DFT results

Q: What does r2SCAN+rVV10 give for a Cl atom (bonded to Ta) of intact adsorbed TaCl5 on bare cubic TaN(100), distorted (coverage 0.65 per nm²) (remark: the thin slab distorts; the surface is metastable, as it has a lower form)?
A: The d(Cl–Ta) is 2.41 Å and the z − z(top heavy atom of the adsorbate-free surface) is 4.0 Å.